First-principles data

Task: estimate the SevenNet-l3i5 (machine-learned potential) result for BaLaSn₂O₆ (R32).
Answer: softest optical mode frequency at q = 0 (negative if unstable) -118.5 cm^-1

Task: estimate the PET-MAD-S 1.6 (machine-learned potential) result for MgAl₃B₈ (Pmmm) (biaxial ε∥ = +1.2%, (001) plane).
Answer: softest optical mode frequency at q = 0 (negative if unstable) 218.8 cm^-1

Task: estimate the PBEsol result for BaCl₂ (Pnma) (cell parameters taken from BaBr₂).
Answer: softest optical mode frequency at q = 0 (negative if unstable) 21.50 cm^-1, mean electronic dielectric constant ε∞ 3.038 and mean long-wavelength refractive index 1.743
Experimentally, unstrained BaCl2 (α, Pnma) has a refractive index of 1.73 (at 589 nm).

Q: What does MACE-MPA-0 (machine-learned potential) give for MgZrBi2 (R-3m)?
A: The softest optical mode frequency at q = 0 (negative if unstable) is 75.79 cm^-1.

Q: What does MACE-MPA-0 (machine-learned potential) give for Ga₂AlBN₄ (P3m1)?
A: The softest optical mode frequency at q = 0 (negative if unstable) is 99.56 cm^-1.

Q: What does SevenNet-0+D3(BJ) (machine-learned potential) give for BeCdZnTe₃ (P3m1)?
A: The softest optical mode frequency at q = 0 (negative if unstable) is 26.47 cm^-1.

Task: estimate the LDA result for NiSi2 (Fm-3m) (+1.5% biaxial strain in the (001) plane, other dimensions held).
Answer: softest optical mode frequency at q = 0 (negative if unstable) 293.4 cm^-1

Task: estimate the vdW-DF-C09 result for NiBr₂ (R3̄m) (biaxial ε∥ = +0.8%, (0001) plane) (remark: doubtful: differences from other cells or methods may come from unequal k-meshes, smearings or other settings).
Answer: softest optical mode frequency at q = 0 (negative if unstable) 109.0 cm^-1

Q: What does GFN1-xTB (tight binding) give for Ga2AlAs3 (P3m1) (+3% biaxial strain in the (0001) plane, other dimensions held)?
A: The softest optical mode frequency at q = 0 (negative if unstable) is 45.84 cm^-1.

Task: estimate the PBEsol result for cubic Laves phase SrPd2 (Fd-3m).
Answer: softest optical mode frequency at q = 0 (negative if unstable) 83.58 cm^-1

Q: What does MACE-MPA-0 (machine-learned potential) give for Co3Ni (P2/m)?
A: The softest optical mode frequency at q = 0 (negative if unstable) is 108.9 cm^-1.

Task: estimate the PBEsol result for ordered Al₀.₇₅Ga₀.₂₅N (Pm3̄m) (biaxial ε∥ = +1.5%, (001) plane).
Answer: softest optical mode frequency at q = 0 (negative if unstable) 208.4 cm^-1, mean electronic dielectric constant ε∞ 5.886 and mean long-wavelength refractive index 2.426

Task: estimate the SevenNet-l3i5 (machine-learned potential) result for Pb₃SnTi₂O₉ (P4/mmm).
Answer: softest optical mode frequency at q = 0 (negative if unstable) -204.1 cm^-1

Q: What does PBE give for AuInSn₂ (P3̄m1)?
A: The softest optical mode frequency at q = 0 (negative if unstable) is 50.88 cm^-1.

Task: estimate the LDA result for SnAsBr (P3m1).
Answer: softest optical mode frequency at q = 0 (negative if unstable) 41.46 cm^-1

Task: estimate the PBEsol result for 2H-SiC (P6₃mc) (biaxial ε∥ = +1.2%, (101̄0) plane).
Answer: softest optical mode frequency at q = 0 (negative if unstable) 252.8 cm^-1

Q: What does PBEsol give for MgHgNF (P3m1)?
A: The softest optical mode frequency at q = 0 (negative if unstable) is -50.23 cm^-1.

Task: estimate the MACE-MPA-0 (machine-learned potential) result for BaSnHfTiO6 (F-43m).
Answer: softest optical mode frequency at q = 0 (negative if unstable) -135.7 cm^-1

Task: estimate the PBE result for 2H-Ag.
Answer: softest optical mode frequency at q = 0 (negative if unstable) 63.64 cm^-1

Task: estimate the PBEsol result for AlN (biaxial ε∥ = +2.4%, (0001) plane).
Answer: softest optical mode frequency at q = 0 (negative if unstable) 244.1 cm^-1 and mean electronic dielectric constant ε∞ 4.644
In experiments on unstrained AlN (P63mc), the electronic permittivity is 4.6.

Task: estimate the PBE result for In₂O (Pn3̄m).
Answer: softest optical mode frequency at q = 0 (negative if unstable) -88.44 cm^-1

Q: What does rVV10 give for ordered SnS₀.₅Te₀.₂₅Se₀.₂₅ (Pm)?
A: The softest optical mode frequency at q = 0 (negative if unstable) is 29.59 cm^-1.

Task: estimate the PET-OMAD-S (machine-learned potential) result for TiN (biaxial ε∥ = +2%, (110) plane).
Answer: softest optical mode frequency at q = 0 (negative if unstable) 475.1 cm^-1

Task: estimate the PBEsol result for RbLi₄La (P6/mmm) (remark: doubtful).
Answer: softest optical mode frequency at q = 0 (negative if unstable) -49.68 cm^-1